{"compound": "tetragonal PtPdRhNb", "space_group": "I-4m2", "method": "r²SCAN", "bandgap calculated with spin–orbit coupling (SOC) [eV]": 0.00}
{"compound": "hexagonal SnAuSc", "space_group": "P63mc", "method": "HSE06", "bandgap calculated with spin–orbit coupling (SOC) [eV]": 0.00}